Computed values

We ran r2SCAN meta-GGA on an NbOI2-type monolayer of TaOClI (Cl and I on alternate bridges, with the metals paired across Cl) (relaxed from a polar start) (remark: the same calculation in r2SCAN+rVV10 missed its lab check; it has no polar well) and found that its polar displacement of the metals along the metal-oxygen chain axis is 0.000 Å.
When an NbOI2-type monolayer of NbOBr2 (at -1% biaxial strain, relaxed from a polar start) is calculated with DFT-LDA (remark: the same calculation in r2SCAN+rVV10 missed its lab check; it has no polar well), the polar displacement of the metals along the metal-oxygen chain axis is 0.000 Å.